DFT results

| formula | space group | theory | remark | result | expt. |
|---|---|---|---|---|---|
| TaV2Al | Fm-3m, no. 225 | r2SCAN | - | theoretical density 8.32 g/cm3; energy relative to the most stable decomposition products -52 meV atom⁻¹; cohesive energy Ec 5.54 eV/atom | - |
| P2/c InTaO4(110) on R-3c LaAlO3(11-20) | - | r2SCAN+rVV10 with HSE06 band edges | - | valence band discontinuity ΔEv (positive if higher in the film) -0.673 eV; conduction band discontinuity ΔEc (positive if higher in the film) -0.557 eV | - |
| In0.9375Ga0.0625As/In0.4375Al0.5625As on AlAs0.25Sb0.75(001) | - | HSE06 with spin–orbit coupling | - | conduction band discontinuity ΔEc (positive if higher in the second layer) 0.720 eV; valence band discontinuity ΔEv (positive if higher in the first layer) 0.168 eV; calculated band gap of the first layer 0.321 eV; calculated band gap of the second layer 1.21 eV | - |
| cubic ZnSe(110)/cubic CdTe(110) heterostructure | - | r2SCAN+rVV10 with HSE06 band edges | - | valence band discontinuity ΔEv (positive if higher in the film) -0.474 eV; conduction band discontinuity ΔEc (positive if higher in the film) 0.577 eV | the interface of ZnSe with CdTe: valence band offset = 0.2 eV (in size, (100) face, ZnSe on CdTe(100), photoemission), conduction band offset = 0.96 eV (in size, (100) face, ZnSe on CdTe(100), photoemission) |
| cubic ScPt3(100)/cubic SrO(100) junction | - | r2SCAN+rVV10 | - | shortest nearest-neighbour distance across the interface 2.11 Å; interface dipole potential step ΔV 2.50 eV | - |
| cubic FeCo(110)/α-NdB3O6(10-1) junction | - | r2SCAN+rVV10 | - | shortest nearest-neighbour distance across the interface 2.05 Å; interface dipole potential step ΔV 1.21 eV | - |
| Fm-3m Pt(111) on Cmcm Ca3VN3(010) | - | r2SCAN+rVV10 with HSE06 band edges | this method failed a lab check: a barrier's change between two metals on one substrate | Ec − EF at the interface 1.30 eV; EF − Ev at the interface 0.610 eV | - |
| P63/mmc InSe(0001) on R-3 CrGeTe3(0001) | - | r2SCAN+rVV10 | - | work of separation 0.273 J/m2; shortest nearest-neighbour distance across the interface 3.83 Å; interface dipole potential step ΔV 0.0652 eV | - |
| amorphous SiO2/HfO2 with an oxide layer of 75% W and 25% Th | - | r2SCAN | a learned potential made the glass | threshold-voltage change (ΔVTH) -0.375 V; thickness added by the inserted layer 4.10 Å; (E − E_crystalline oxide) per cation 0.203 eV | - |
| monoclinic Y2Si2O7(110)/monoclinic In2Ge2O7(110) junction | - | r2SCAN+rVV10 | - | work of separation 2.32 J/m2; shortest nearest-neighbour distance across the interface 2.22 Å; interface dipole potential step ΔV -1.29 eV | - |
| orthorhombic AlGaN2(010) [wurtzite (10-10)]/wurtzite-stannite Cu2HgSiS4(110) junction | - | r2SCAN+rVV10 | - | work of separation 0.835 J/m2; shortest nearest-neighbour distance across the interface 1.97 Å; interface dipole potential step ΔV -0.451 eV | - |
| β-In0.25Ga1.75O3/β-AlGaO3 on β-Ga2O3(010) | - | a dielectric-dependent hybrid with spin–orbit coupling | - | conduction band discontinuity ΔEc (positive if higher in the second layer) 1.29 eV; calculated band gap of the first layer 4.85 eV; calculated band gap of the second layer 6.12 eV | - |
| tetragonal Zr3Te(110)/cubic BeS(110) contact | - | r2SCAN+rVV10 with HSE06 band edges | this method failed a lab check: a barrier's change between two metals on one substrate | Ec − EF at the interface 0.879 eV; EF − Ev at the interface 3.20 eV | - |
| cubic RbMnF3(100)/cubic KMnF3(100) junction | - | r2SCAN+rVV10 | - | work of separation 1.16 J/m2; shortest nearest-neighbour distance across the interface 2.08 Å; interface dipole potential step ΔV 0.758 eV | - |
| rutile-type IrO2(100)/A15 Nb3Au(110) junction | - | r2SCAN+rVV10 | - | work of separation 5.87 J/m2; shortest nearest-neighbour distance across the interface 1.96 Å; work function of the film minus that of the substrate 1.60 eV | - |
| B1 MgO(100)/trigonal Ge2Sb2Te5(0001) junction | - | r2SCAN+rVV10 | - | work of separation 0.324 J/m2; shortest nearest-neighbour distance across the interface 3.39 Å; interface dipole potential step ΔV -0.0629 eV | - |